The (100) facet of SiO₂ (Pna2₁, #33) (10.3 Å thick film) was studied in PBEsol, where its EA equals 4.78 eV. When SiO2 (amorphous) is measured, the electron affinity is 0.9 eV (300 K, approximate).